First-principles data

1. Ga2Nb3HS6 (P-3c1, trigonal): r2SCAN enthalpy of formation -0.94 eV per atom
2. HgSn13Se26 (R-3): r2SCAN+rVV10 enthalpy of formation -0.40 eV per atom
3. Fe9Co4Zn12 (I4/mmm, tetragonal): r2SCAN enthalpy of formation 0.01 eV per atom
4. AgTa3S6 (P321, trigonal): r2SCAN+rVV10 enthalpy of formation -1.09 eV per atom
5. Cu5SeS2 (Cmc21, orthorhombic): r2SCAN enthalpy of formation -0.21 eV per atom
6. Ta4VW2SnS2 (P4/mmm, tetragonal): r2SCAN enthalpy of formation -0.33 eV per atom
7. V4O9 (C2/m, monoclinic): r2SCAN+U+rVV10 enthalpy of formation -2.32 eV per atom
8. Na2B7C2N4H3 (Pm): HSE06 enthalpy of formation -0.69 eV per atom
9. W3MoAl8 (C222, orthorhombic): r2SCAN enthalpy of formation -0.10 eV per atom
10. Li4Mg24Zn8Hf3O40 (P1, triclinic): r2SCAN enthalpy of formation -2.64 eV per atom
11. GeSe (Pnma): LDA enthalpy of formation -0.23 eV per atom
12. MgZnO2 (Pmmn, orthorhombic): r2SCAN+rVV10 enthalpy of formation -2.31 eV per atom
13. chalcopyrite zinc germanium phosphide: r2SCAN+rVV10 enthalpy of formation -0.28 eV per atom [experiment: formation enthalpy = -96.7 kJ/mol, or -0.251 eV/atom]
14. Al4SiC4 (Pnnm): r2SCAN enthalpy of formation -0.21 eV per atom
15. KTi8Nb4TlPb2Sn3 (C2/m, monoclinic): r2SCAN+rVV10 enthalpy of formation -0.26 eV per atom
16. Sr2AlCrO5 (Ima2, orthorhombic): r2SCAN enthalpy of formation -3.01 eV per atom
17. Ga2Si5O13 (C2/c, monoclinic): r2SCAN+rVV10 enthalpy of formation -2.69 eV per atom
18. Ti3As3Te (I-43m, cubic): PBEsol enthalpy of formation -0.79 eV per atom
19. Hf8Si7Se9 (P-4m2, tetragonal): r2SCAN+rVV10 enthalpy of formation -1.10 eV per atom
20. Ba2SeF2 (I4/mmm, tetragonal): r2SCAN+rVV10 enthalpy of formation -3.48 eV per atom
21. Zr2Ti2WC5 (C2/m, monoclinic): r2SCAN enthalpy of formation -0.76 eV per atom
22. Li4Zn2GaNbS8 (P-42m, tetragonal): r2SCAN enthalpy of formation -1.12 eV per atom
23. Sc2Hf3N6 (R-3m, rhombohedral): r2SCAN+rVV10 enthalpy of formation -1.86 eV per atom
24. Bi2Sn2Se5 (P21/m, monoclinic): r2SCAN+rVV10 enthalpy of formation -0.42 eV per atom
25. Ca6GeO8 (Fm-3m, cubic): HSE06 enthalpy of formation -2.77 eV per atom
26. FeTi4Sn3O16 (Cmmm, orthorhombic): r2SCAN+U enthalpy of formation -2.51 eV per atom
27. KBa23Co7O36(NO4) (C2): HSE06 enthalpy of formation -2.14 eV per atom
28. Ti2BN (P21/m, monoclinic): r2SCAN enthalpy of formation -1.43 eV per atom
29. Ca2Hg5In (Pmmn, orthorhombic): r2SCAN+rVV10 enthalpy of formation -0.45 eV per atom
30. Co3O4 (cobalt(II,III) oxide) (Fd-3m, cubic): r2SCAN+U enthalpy of formation -1.31 eV per atom [experiment: formation enthalpy = -210 kcal/mol (spinel, 298 K)]
31. BiIn3Te2 (I4/mmm, tetragonal): r2SCAN+rVV10 enthalpy of formation -0.28 eV per atom
32. Li2Be2O3 (P43212): r2SCAN enthalpy of formation -2.55 eV per atom